Al–acac bond scission in Al(acac)(CH3)2* yielding Al(CH3)2* + acac* on Mo(111), acac: acetylacetonate / harmonic transition-state theory on rev-vdW-DF2 (remark: this method missed its lab check on barriers) / log10 of the forward rate constant in s⁻¹ at 200 °C 6.8 / log10 of the forward rate constant in s⁻¹ at 300 °C 7.9 / log10 of the forward rate constant in s⁻¹ at 400 °C 8.6 / log10 of the reverse rate coefficient in s⁻¹ per surface site at 300 °C, for unit coverages of the reacting species 7.3
cod(ads) + O(ads) → cyclo[CH2CH2CHCHCH2CHCHCH](ads) + OH(ads) on Rh(100), cod: 1,5-cyclooctadiene / harmonic transition-state theory on RPBE//rev-vdW-DF2 (remark: a lower path, on which other bonds change too, may exist) / log10 of the site-normalized forward rate constant in s⁻¹ at unit coverages, 200 °C 1.3 / log10 of the site-normalized forward rate constant in s⁻¹ at unit coverages, 300 °C 3.3 / log10 of the site-normalized forward rate constant in s⁻¹ at unit coverages, 400 °C 4.8 / log10 of the reverse rate coefficient in s⁻¹ per surface site at 300 °C, for unit coverages of the reacting species -1.2
reaction Ru(CH2CHCHCH2)(PhEt)* → Ru(cyclo[C(CH2CH2)CHCHCHCHCH])(CH2CHCHCH2)* + H* on Ru(10-15) precovered with 5.9 NH per nm², 1.69 nm² cell, PhEt: ethylbenzene / harmonic transition-state theory on r2SCAN+rVV10//rev-vdW-DF2 (remark: the same calculation in rev-vdW-DF2 missed its lab check on clean surfaces' barriers; the layer rearranges into a higher form than its reference, and a lower one may exist; the barrier may be far too high, as the path may not begin at the reactant's lowest pose; the search may have missed a lower arrangement of the layer; may be too fast, as any rise to the separated fragments isn't counted) / log10 of the forward rate constant in s⁻¹ at 200 °C 4.4 / log10 of the forward rate constant in s⁻¹ at 300 °C 5.7 / log10 of the forward rate constant in s⁻¹ at 400 °C 6.7
the reaction SiH2I2* → SiHI2* + H* on Si-terminated PtSi(011) (axes b < a < c) precovered with 6.3 I per nm², 1.58 nm² cell / harmonic transition-state theory on optB88-vdW//rev-vdW-DF2 (remark: the same calculation in rev-vdW-DF2 missed its lab check on clean surfaces' barriers; the surface itself rearranges) / log10 of the forward rate constant in s⁻¹ at 200 °C -8.5 / log10 of the forward rate constant in s⁻¹ at 300 °C -4.8 / log10 of the forward rate constant in s⁻¹ at 400 °C -2.2 / log10 of the reverse rate coefficient in s⁻¹ per surface site at 300 °C, for unit coverages of the reacting species 3.2
reaction Ru(C6H6)(chd)* → Ru(cyclo[CCHCHCHCHCH])(chd)* + H* on Al-terminated RuAl(100) precovered with 1.2 chd per nm², 1.61 nm² cell, chd: 1,3-cyclohexadiene / harmonic transition-state theory on optB88-vdW//rev-vdW-DF2 (remark: the same calculation in rev-vdW-DF2 missed its lab check on clean surfaces' barriers; the barrier may be too low, as DFT didn't follow the whole path; may be too fast, as any rise to the separated fragments isn't counted) / log10 of the forward rate constant in s⁻¹ at 200 °C 6.3 / log10 of the forward rate constant in s⁻¹ at 300 °C 7.2 / log10 of the forward rate constant in s⁻¹ at 400 °C 7.9
reaction H2* → 2 H* on Al/Ni-terminated NiAl(110) precovered with 4.3 N(CH3)2 per nm², 0.94 nm² cell / harmonic transition-state theory on optB88-vdW//rev-vdW-DF2 (remark: the same calculation in rev-vdW-DF2 missed its lab check on clean surfaces' barriers; the barrier may be far too high, as the path may not begin at the reactant's lowest pose) / log10 of the forward rate constant in s⁻¹ at 200 °C 5.9 / log10 of the forward rate constant in s⁻¹ at 300 °C 6.5 / log10 of the forward rate constant in s⁻¹ at 400 °C 7.0 / log10 of the reverse rate coefficient in s⁻¹ per surface site at 300 °C, for unit coverages of the reacting species 4.2
reaction Ni(CH2CHCH2)(Cp)* → Ni(CH2CHCH)(Cp)* + H* on Ni-terminated δ-Ni2Si(100) (axes b < a < c) precovered with 5.7 CH3 per nm², 1.05 nm² cell / harmonic transition-state theory on r2SCAN+rVV10//rev-vdW-DF2 (remark: the same calculation in rev-vdW-DF2 missed its lab check on clean surfaces' barriers; the layer rearranges into a higher form than its reference, and a lower one may exist; may be too fast, as any rise to the separated fragments isn't counted) / log10 of the forward rate constant in s⁻¹ at 200 °C 3.1 / log10 of the forward rate constant in s⁻¹ at 300 °C 4.7 / log10 of the forward rate constant in s⁻¹ at 400 °C 5.9 / log10 of the unblocked reaction probability per gas-surface encounter at 300 °C (no blocking by the layer) -6.3
the reaction HfH(NH2)CpCl2* → Hf(NH2)CpCl2* + H* on Hf/N-terminated HfN(100) / harmonic transition-state theory on optB88-vdW//rev-vdW-DF2 (remark: the same calculation in rev-vdW-DF2 missed its lab check on barriers) / log10 of the forward rate constant in s⁻¹ at 200 °C 3.7 / log10 of the forward rate constant in s⁻¹ at 300 °C 5.3 / log10 of the forward rate constant in s⁻¹ at 400 °C 6.4 / log10 of the reverse rate coefficient in s⁻¹ per surface site at 300 °C, for unit coverages of the reacting species 7.3
elementary step (CH3C5H4)* + O* → cyclo[C(CH2)CHCHCHCH]* + OH* on the Ir(100) surface / harmonic transition-state theory on r2SCAN+rVV10//rev-vdW-DF2 (remark: the same calculation in rev-vdW-DF2 missed its lab check on barriers; the barrier may be too low, as DFT didn't follow the whole path) / log10 of the site-normalized forward rate constant in s⁻¹ at unit coverages, 200 °C 5.7 / log10 of the site-normalized forward rate constant in s⁻¹ at unit coverages, 300 °C 6.8 / log10 of the site-normalized forward rate constant in s⁻¹ at unit coverages, 400 °C 7.6 / log10 of the reverse rate coefficient in s⁻¹ per surface site at 300 °C, for unit coverages of the reacting species 2.4
Al(CH3)2ClF* + ZrF3* → Zr(CH3)F3* + Al(CH3)ClF* on the Al-terminated (110) surface of D0₂₃ ZrAl3 / harmonic transition-state theory on rev-vdW-DF2 (remark: this method missed its lab check on barriers; the saddle is only one stage's, and another may be higher; the barrier may be too low, as DFT didn't follow the whole path; DFT didn't follow the whole path) / log10 of the site-normalized forward rate constant in s⁻¹ at unit coverages, 200 °C 2.4 / log10 of the site-normalized forward rate constant in s⁻¹ at unit coverages, 300 °C 4.0 / log10 of the site-normalized forward rate constant in s⁻¹ at unit coverages, 400 °C 5.2 / log10 of the reverse rate coefficient in s⁻¹ per surface site at 300 °C, for unit coverages of the reacting species -1.7
Cl abstraction from adsorbed Al(CH3CH(CH2)CH3)2Cl, yielding Al(CH3CH(CH2)CH3)2* + Cl*, on the Al/Cu-terminated (001) face of η2-CuAl (axes b < c < a) / harmonic transition-state theory on r2SCAN+rVV10//rev-vdW-DF2 (remark: the same calculation in rev-vdW-DF2 missed its lab check on barriers) / log10 of the forward rate constant in s⁻¹ at 200 °C 6.8 / log10 of the forward rate constant in s⁻¹ at 300 °C 7.9 / log10 of the forward rate constant in s⁻¹ at 400 °C 8.7 / log10 of the reverse rate coefficient in s⁻¹ per surface site at 300 °C, for unit coverages of the reacting species 9.6 / log10 of the reaction probability per incident gas molecule at 300 °C 0.0
the reaction CH3C(CH2)NH2* → CH3C(CH)NH2* + H* on Al/Cu-terminated θ-CuAl2(101) / harmonic transition-state theory on RPBE//rev-vdW-DF2 / log10 of the forward rate constant in s⁻¹ at 200 °C 2.3 / log10 of the forward rate constant in s⁻¹ at 300 °C 4.3 / log10 of the forward rate constant in s⁻¹ at 400 °C 5.6 / log10 of the reverse rate coefficient in s⁻¹ per surface site at 300 °C, for unit coverages of the reacting species 5.6 / log10 of the reaction probability per incident gas molecule at 300 °C -11.0
reaction MoH(Cp)* → Mo(Cp)* + H* on Mo/Si-terminated tetragonal MoSi2(110) / harmonic transition-state theory on optB88-vdW//rev-vdW-DF2 (remark: the same calculation in rev-vdW-DF2 missed its lab check on barriers) / log10 of the forward rate constant in s⁻¹ at 200 °C 6.6 / log10 of the forward rate constant in s⁻¹ at 300 °C 8.0 / log10 of the forward rate constant in s⁻¹ at 400 °C 8.9 / log10 of the reverse rate coefficient in s⁻¹ per surface site at 300 °C, for unit coverages of the reacting species 13.0